First-principles data

zirconium titanium silicide ZrTiSi4 (No. 22); DFT-PBEsol; energy of formation: -0.6 eV per atom
NaAlGe (P4/nmm); RPBE (remark: doubtful: it includes the strain energy of another functional's geometry); energy of formation: -0.2 eV per atom
Ge2S3Se (No. 166); DFT (LDA); energy of formation: -0.3 eV per atom
MgZn2S2Se (No. 156); DFT-PBEsol; energy of formation: -0.9 eV per atom